First-principles data

| formula | case | method | remark | molecular adsorption energy (negative if bound) [eV] |
|---|---|---|---|---|
| amorphous Al₂O₃ with 7.2 OH per 100 Å² of surface | 1,2,4-triazole adsorbed, A = 1.11 nm² per cell | optB88-vdW//r²SCAN+rVV10 | not checked against measurements; includes a surface proton's move; one patch of a glass that a learned potential made; the slab has a lower form | -1.56 |
| bare Ru(0001) slab | isopropoxodimethylaluminium adsorbed on a full inhibitor layer of aniline (bound by aniline → C6H6N* + ½ H2; 1.9 per nm²), less one molecule per cell,, A = 1.57 nm² per cell | r²SCAN+rVV10 | not checked against measurements | -2.49 |